Computed values

formula  symmetry  case  theory  work function [eV]
Ta2NiGe  P21/m  (010) surface, 3.6 Å film  r2SCAN+rVV10  4.2